Simulation summary

When ZnCd2S3 [Cmc21] is calculated with r2SCAN+rVV10, the shear modulus is 21 GPa and the Young's modulus is 57 GPa.
When K2CuCl3 [Pnma] is calculated with HSE06 hybrid DFT, the calculated least direct gap is 3.96 eV.